DFT-PBEsol gives a neutral Ti-on-Nb antisite in TiNbGaC [P-6m2] (32-atom cell, from the pure elements) an E$_{form}$ of -0.4 eV.
SOGGA predicts that Al$_{\mathrm{Ti}}^{×}$ in AlCu$_{3}$Ti$_{2}$ [P6$_{3}$/mmc] (36-atom cell, chemical potentials of the pure elements) (remark: doubtful: it includes the strain energy of another functional's geometry) has an E$_{form}$ of -0.2 eV.
DFT-r2SCAN gives a neutral Ir vacancy in ZrIrRhIn [I-4m2] (32-atom cell, from the pure elements) an E$_{form}$ of 1.8 eV.
DFT-PBEsol predicts that Va$_{\mathrm{Ir}}^{×}$ in Cu$_{4}$IrNb [F-43m] (24-atom cell, chemical potentials of the pure elements) has an E$_{form}$ of 3.5 eV.
DFT-HSE06 predicts that He$_{\mathrm{i}}^{×}$ in NbTaAl$_{2}$O$_{8}$ [Cm] (36-atom cell, chemical potentials of the pure elements) has an E$_{form}$ of 0.2 eV.
r2SCAN+rVV10 gives a neutral O vacancy (site 2 of 6) in Zr3HfO8 [Pmm2] (24-atom cell, from the pure elements) (remark: doubtful: it includes the strain energy of another functional's geometry) an E$_{form}$ of 6.5 eV.
DFT-HSE06 predicts that a neutral La-on-Zn antisite (site 2 of 3) in MgLa2Pt3Zn4 [P-4m2] (30-atom cell, from the pure elements) (remark: doubtful: it includes the strain energy of another functional's geometry) has an E$_{form}$ of 0.8 eV.
DFT-r2SCAN gives a neutral C interstitial in K2NbRuO6 [Fm-3m] (30-atom cell, from the pure elements) an E$_{form}$ of 2.5 eV.
DFT-PBEsol predicts that Va$_{\mathrm{Si}}^{×}$ (next to 4 Ga, 1 Si and 5 W) in GaW$_{2}$Si$_{3}$ [P4mm] (24-atom cell, chemical potentials of the pure elements) has an E$_{form}$ of 3.1 eV.
PET-MAD-S 1.6 (machine-learned potential) gives Va$_{\mathrm{Pt}}^{×}$ (next to 4 S and 2 Se) in Pt$_{2}$S$_{2}$SeTe [P2/m] (24-atom cell, chemical potentials of the pure elements) (remark: doubtful: it includes the strain energy of another functional's geometry) an E$_{form}$ of 3.1 eV.
DFT-r2SCAN predicts that Va$_{\mathrm{Np}}^{×}$ in NpS [Pm-3m] (32-site supercell, μ_Np at the Np-rich limit) (remark: doubtful: it includes the strain energy of another functional's geometry) has an E$_{form}$ of -1.2 eV.
PET-OMat-S (machine-learned potential) predicts that Va$_{\mathrm{Au}}^{×}$ (site 2 of 5) in Au$_{14}$MnMg [P4/mmm] (32-atom cell, chemical potentials of the pure elements) has an E$_{form}$ of 0.2 eV.
DFT-r2SCAN gives Pd$_{\mathrm{Al}}^{×}$ in Al$_{3}$Pd$_{2}$Y [P6/mmm] (54-atom cell, chemical potentials of the pure elements) (remark: doubtful) an E$_{form}$ of 0.2 eV.
DFT-r2SCAN predicts that a neutral Ga-on-Se antisite in a sheet of GaSe (36-atom cell, Ga-rich) has an E$_{form}$ of 2.0 eV.
DFT-r2SCAN gives Va$_{\mathrm{Ta}}^{×}$ in TaBi$_{3}$O$_{7}$ [C222$_{1}$] (44-atom cell, chemical potentials of the pure elements) an E$_{form}$ of 14.0 eV.
DFT-PBEsol predicts that Va$_{\mathrm{Ru}}^{×}$ in CoRuVSi$_{3}$ [R3m] (24-atom cell, chemical potentials of the pure elements) has an E$_{form}$ of 1.2 eV.